diamond cubic Si (space group Fd-3m), S on Si's site next to interstitial O, charge +2, Cs symmetry / PBEsol at r2SCAN's lattice / average distance between the defect O and its 2 neighbouring Si atoms in a supercell of 64 lattice sites sampled at a single k-point 1.632 Å